Simulation summary

Compound  Space group  System  Functional  Remark  Result
clean (0001) surface of Co  -  reaction NH3 → NH2* + H* (dissociative adsorption), 0.84 nm² cell  transition-state theory on r²SCAN+rVV10  this method missed its lab check on barriers  lg(r/s⁻¹) per free surface site, gas → TS, 1 Torr, 200 °C 2.5; lg(r/s⁻¹) per free surface site, gas → TS, 1 Torr, 300 °C 2.6; lg(r/s⁻¹) per free surface site, gas → TS, 1 Torr, 400 °C 2.6; lg(k/s⁻¹), adsorbed state → TS, at 100 °C 0.4; lg(k/s⁻¹), adsorbed state → TS, at 200 °C 2.9; lg(k/s⁻¹), adsorbed state → TS, at 300 °C 4.6
amorphous In-Ga-Zn-O (In:Ga:Zn = 2:1:2)  -  O atom (bonded to 1 In, 1 Ga and 2 Zn at 1.90 to 2.42 Å), defect-free, quenched sample 7  LAK on r²SCAN geometries  such values missed their lab check; a learned potential made the glass  ¹⁷O QCC (C_Q) -1.61 MHz
bare tetragonal SrTiO3(001), TiO2-ended  -  etch step CH2F2(g) → CH2F (on 1 O and 1 Ti) + F (on 1 Ti) (CH2F2 breaking its C-F bond), 1.21 nm² cell  r²SCAN+rVV10  -  ZPE correction to the activation energy from the adsorbed state -0.05 eV; zero-point correction to the apparent activation barrier, measured from the separated reactants 0.00 eV; zero-point energy correction to the pre-reaction adsorption energy 0.05 eV; ZPVE correction to ΔE_rxn (product relative to separated reactants) 0.04 eV
a free-standing (010) film of 6 cation layers cut from polar orthorhombic (Pca21) HfO2  -  polar axis c, 2×1 cell, bare, doped with 2 Al for Hf and 1 O vacancy per 53 Å² cell, dopants in the middle layers  r²SCAN+rVV10  not checked against measurements; the doped film is only metastable  average bond-vector distortion on doping, cation layer 1 counted from the higher-vacuum-level face of the undoped film 0.03 Å; average bond-vector distortion on doping, cation layer 2 counted from the higher-vacuum-level face of the undoped film 0.12 Å; average bond-vector distortion on doping, cation layer 3 counted from the higher-vacuum-level face of the undoped film 0.25 Å; average bond-vector distortion on doping, cation layer 4 counted from the higher-vacuum-level face of the undoped film 0.53 Å; average bond-vector distortion on doping, cation layer 5 counted from the higher-vacuum-level face of the undoped film 0.32 Å; average bond-vector distortion on doping, cation layer 6 counted from the higher-vacuum-level face of the undoped film 0.11 Å
m-HfO2(-111), bare before treatment, with S on O sites at 0.8 nm⁻²  -  recoil ejection of Hf from the surface, kick along the outward normal to the Hf atom, which has 5 Hf-O and 1 Hf-S bonds to the surface and lies 1.13 Å below the highest atom, 1.31 nm² cell at 0 K, one trajectory after a recoil of 17.93 eV, the departing fragment being the kicked atoms with any ligands that hung on them, less any that have broken away  r²SCAN molecular dynamics  -  Δz_frag at t = 13.46 fs 0.58 Å; Δz_frag at t = 24.7 fs 1.03 Å; Δz_frag at t = 39.48 fs 1.56 Å; Δz_frag at t = 53.08 fs 2.00 Å; Δz_frag at t = 70.91 fs 2.51 Å; Δz_frag at t = 94.83 fs 3.02 Å
amorphous In-Zn oxide (In:Zn = 1:2)  -  O atom (neighbours Zn at 2.00 Å (which has 4 O), Zn at 2.05 Å (4 O), In at 2.20 Å (6 O), In at 2.22 Å (5 O)), defect-free, quenched sample 7, 1 eV broadening, energy scale calibrated to ZnO's measured peak  r²SCAN with a full core hole  not checked against measurements; a learned potential made the glass  oxygen K-edge photoabsorption cross section at peak 1 of 3 1.07 Mb; σ_peak (O K-edge, 2nd of 3 peaks) 0.70 Mb; O K-edge XANES peak cross-section (peak 3 of 3) 0.62 Mb
bixbyite In2O3  Ia-3  Hg on In's site, on the In site with 6 O neighbours at a mean 2.19 Å, net spin 0 μB at charge +1 and 1 μB at charge 0  DD-r²SCAN  a lower electronic state was found; the host also self-traps holes; such barriers missed their lab check, and real ones can be far lower  classical h⁺ capture barrier (CCD curve crossing, q_initial = 0) 0.05 eV; hole capture barrier from Marcus theory (initial charge state 0) 0.01 eV
ZrC  No. 225  substitutional Os on the C site  RPBE on r²SCAN geometries  not checked against measurements  solution energy of Os relative to bulk Os and diamond 7.02 eV
gas-phase ligand exchange between Ti(CH3)Cl3 and AlI3 to form TiCl3I and Al(CH3)I2  -  -  PBE0-D3(BJ)//ωB97X-D3(BJ)  not checked against measurements  ΔH_r(T = 298 K) -15.4 kJ mol⁻¹
reaction MoCp(CO)2(NO)* → Mo(cyclo[CCHCHCHCH])(CO)2(NO)* + H* on Mo(110) precovered with 9.1 NH per nm²  -  1.75 nm² cell  RPBE//rev-vdW-DF2  the layer has a lower arrangement that the search missed; the barrier may be too high, as the path starts above the reactants' lowest state  forward barrier E_a,fwd, referenced to the adsorbed reactant 2.39 eV; transition-state energy relative to the gas-phase reactant 0.22 eV; transition-state energy relative to that on the clean surface, both referenced to the gas phase 1.41 eV
bimolecular oxidative-addition reaction between Rh(CH2CHCH2)(CO)2(g) and N2H4(g) producing Rh(CH2CHCH2)(NH2)2(CO)2(g)  -  -  ωB97X-D3(BJ)  a species has a lower, rearranged form  internuclear distance R(N–N) of the broken bond in the product structure 2.92 Å; MBO(N···N) in the product, broken bond 0.00; Rh-N bond distance in the product (shorter new bond) 2.05 Å; Rh-N Mayer bond order of the shorter new bond in the product 0.87; longer new Rh-N bond length in the product 2.07 Å; Rh-N Mayer bond order of the longer new bond in the product 0.91
zinc-blende ZnS  No. 216  H interstitial complexed with the H interstitial, charge 0, D2d symmetry, local vibrational mode: the 4th highest of 4, a hindered rotation of H2, far from harmonic, degenerate, in a phonon gap  r2SCAN meta-GGA  -  KE(H)/KE(mode) for one of the defect's two H atoms 0.47; proportion of the vibrational mode's kinetic energy carried by the other atom of the defect's H pair 0.17; fraction of the mode's kinetic energy on a nearby S atom (larger contribution of 2 such atoms) 0.07; modal KE fraction (nearby S, lower value of 2) 0.07; tilt of the oscillation direction away from ⟨110⟩ for one of the two H atoms of the defect complex 10 deg
ZrHfO4  No. 7  substitutional S on the O site, on the O site with 2 Hf + 2 Zr neighbours at a mean 2.19 Å, net spin 0 μB at charge +6 and 1 μB at charge +5  HSE06 hybrid DFT  it has rearranged away from the named sites; one charge is never the lowest (negative U); an unsure charge correction; a lower structure may be missing; such values missed their lab check  energy released on relaxing charge state +6 from the equilibrium geometry of charge state +5 to its own 2.55 eV; Huang–Rhys factor in charge state +6, starting from the geometry of charge state +5 43; energy of the effective phonon mode at charge +6, 1D configuration coordinate for the +6/+5 transition 58 meV; energy released on relaxing charge state +5 from the equilibrium geometry of charge state +6 to its own 1.50 eV; Huang–Rhys factor in charge state +5, starting from the geometry of charge state +6 46; energy of the effective phonon mode at charge +5, 1D configuration coordinate for the +6/+5 transition 29 meV
GaN(10-10), otherwise clean, with a single Sc in the closest top site of the same kind not bonded to the site  -  reaction H* + H* → H2(g) (recombinative desorption) at two bonded surface atoms (Ga-H and N-H), 1.32 nm² cell  transition-state theory on r²SCAN+rVV10  this method missed its lab check on barriers  lg(k/s⁻¹) at 700 °C 1.4; lg(k/s⁻¹) at 900 °C 3.5; lg(k/s⁻¹) at 1100 °C 4.9
gas-phase ligand exchange PtH2(CH3)Cp + BH3 → PtH3Cp + BH2CH3  -  -  transition-state theory with Eckart tunneling on PBE0-D3(BJ)//ωB97X-D3(BJ)  not checked against measurements; a lower saddle may exist; part of the path wasn't followed, so the barrier may be higher  log₁₀[k_∞(100 °C)/(cm³ molec⁻¹ s⁻¹)] -20.8; log₁₀[k_∞(200 °C)/(cm³ molec⁻¹ s⁻¹)] -19.2; log₁₀[k_∞(300 °C)/(cm³ molec⁻¹ s⁻¹)] -18.1; log₁₀[k_∞(400 °C)/(cm³ molec⁻¹ s⁻¹)] -17.3
one argon atom on free-standing single-layer hexagonal BN containing a single boron vacancy  -  at the transition state for passing through  r²SCAN+rVV10  -  hole widening, mean in-plane move of the nearest B atoms away from the penetrating species 0.07 Å
clean AlN(10-10) surface  -  C atom (in C4F3; bonded to F and 2 C) of reacted hexafluorobutadiene (split into 3 × F (on Al) and C4F3 (on Al and N)), coverage 1.08 per nm²  HSE06 ΔSCF on r²SCAN+rVV10 geometries  not checked against measurements; other products may be lower  ΔE_B(C 1s) relative to C(2 C, F) in gaseous C4F6 -3.10 eV
gaseous MnCp(CO)(SMe2)⁻  -  quartet, in loosely held pieces, anion of: carbonyl(cyclopentadienyl)(dimethyl sulfide)manganese  PBE0-D3(BJ)//ωB97X-D3(BJ)  a ground state's spin is unsure  electronic energy difference E(doublet) − E(quartet) 0.36 eV
Al3InAs4  No. 215  substitutional Cl on the As site, an ordered alloy  DD-RSH-CAM  -  shortest Cl–Al bond length, q = +2 2.55 Å; Cl dopant offset from the lattice site at q = +2 0.16 Å; shortest Cl–Al bond length, q = 0 2.33 Å; Cl dopant offset from the lattice site at q = 0 1.08 Å
lone Ru adatom at an A step (square microfacet) of Ru(0001), with Ni at every third step-edge site  -  -  transition-state theory on RPBE with PBEsol's prefactor  the same calculation in r2SCAN+rVV10 missed its lab check on barriers; functionals disagree on its spin; the added element's arrangement is assumed  edge-diffusion jump rate per path along the base of the step at 25 °C 1.7e-10 s⁻¹; edge-diffusion jump rate per path along the base of the step at 100 °C 6.3e-06 s⁻¹; edge-diffusion jump rate per path along the base of the step at 250 °C 1.0 s⁻¹; edge-diffusion jump rate per path along the base of the step at 400 °C 770 s⁻¹
amorphous Ga-Zn oxide (Ga:Zn = 2:1)  -  Ga atom (bonded to 5 O at 1.84 to 2.34 Å), defect-free, quenched sample 5  r²SCAN with semicore states  such values missed their lab check; a learned potential made the glass  ⁷¹Ga C_Q 28.1 MHz
amorphous Ga-Zn-O with Ga:Zn = 5:1  -  O atom (bonded to 3 Ga at 1.90 to 1.96 Å), defect-free, quenched sample 3  r²SCAN with semicore states  such values missed their lab check; a learned potential made the glass  ¹⁷O QCC (C_Q) -4.74 MHz
amorphous In-Ga-Zn-O (In:Ga:Zn = 1:3:6)  -  Zn atom (bonded to 4 O; 2.40 Å from the defect) at interstitial H (charge -1; as H on metal; nearest metals Zn at 1.7 Å, Zn at 1.8 Å, Zn at 1.9 Å, Zn at 2.4 Å and Ga at 3.1 Å)  LAK on r²SCAN geometries  such values missed their lab check; a learned potential made the glass; usually not the lowest form at this charge; includes a lasting rearrangement of the glass  C_Q(⁶⁷Zn) 19.0 MHz
alpha-Al2O3  -  substitutional Si on the Al site complexed with substitutional Zn on the Al site, charge +1, spin 1/2, about C1 symmetry, nucleus: Zn with 6 O at 1.92 to 2.24 Å, part of the defect, 2.07 Å from the atom with the most spin  DD-PBE0 on HSE06 geometries  -  quadrupole coupling constant of ⁶⁷Zn -32.1 MHz; net unpaired spin inside the atomic Voronoi polyhedron 0.134 electrons